Calculated properties

At the OFR2 level, Ti4Ru5Al [P4/mmm] (+2.4% uniaxial strain along [100], other dimensions held) shows a density of states within about 0.2 eV of the Fermi level of 0.247 states/eV per atom.

At the r²SCAN level, Hf2Zr3N4 [P-3m1] ((0001) biaxial strain, ε∥ = +3%, ε⊥ = 0) (remark: doubtful: the average over energy may be far from the value at the Fermi level itself, and can even change the other way) shows a density of states within about 0.2 eV of the Fermi level of 0.433 states/eV per atom.

At the r²SCAN level, Cr3C2 [P4/mbm] (biaxial ε∥ = +1.5%, (110) plane) shows a density of states within about 0.2 eV of the Fermi level of 0.906 states/eV per atom, an energy relative to the unstrained cell of 6.459 meV/atom and a mean in-plane stress, positive in tension of 8.111 GPa.

At the HISS level, IrCu4Ag [P3m1] (uniaxial [11-20] strain of +3%, laterally clamped) (remark: doubtful: the average over energy may be far from the value at the Fermi level itself, and can even change the other way) shows a density of states within about 0.2 eV of the Fermi level of 0.343 states/eV per atom.

According to r²SCAN, Ta2Ni3 [P4/nmm] (-0.5% biaxial strain in the (001) plane) has a density of states within about 0.2 eV of the Fermi level of 0.436 states/eV per atom, an energy relative to the unstrained cell of 0.858 meV/atom and a mean in-plane stress, positive in tension of -1.917 GPa.

At the vdW-DF-C09 level, IrCo5 [P-62m] shows a density of states within about 0.2 eV of the Fermi level of 1.341 states/eV per atom, a spin polarisation near the Fermi level of 2.06 % and a largest spin moment on one atom of 1.590 μB.

At the r²SCAN level, VCd [P21/m] (remark: doubtful) shows a density of states within about 0.2 eV of the Fermi level of 0.684 states/eV per atom and a mean Fermi velocity of 3.649 10⁵ m/s.

At the HSE06 level, TaRh3 [P63/mmc] shows a density of states within about 0.2 eV of the Fermi level of 0.485 states/eV per atom.